Calculated properties

O_i in an m-HfO$_2$(010) stack between TiN(001) electrodes with 3.7 O/nm² in excess, interface #2, 2.0 Å from the electrode's outermost atomic layer, 9.4×10¹³/cm² by HSE06 hybrid DFT (remark: one site in one model; not checked against measurements) -> ΔE$_f$ at the gate-electrode Fermi level, O$_2$ molecules as reference -2.24 eV